| compound | system | functional | remark | Cl 2p3/2 core-level binding energy (CLBE, from the surface's pre-adsorption vacuum level, aligned to one measured peak) [eV] |
|---|---|---|---|---|
| hydroxylated (-111) face of monoclinic-phase HfO2 bearing 2.3 terminal and 2.3 bridging OH groups per square nanometer | Cl atom (bonded to In, and to Hf of the surface; one of 2 alike) of intact adsorbed InCl3, coverage 0.76 per nm² | PBEsol ΔSCF on r2SCAN+rVV10 geometries | its lab check passed, but had no case like this | 203.75 |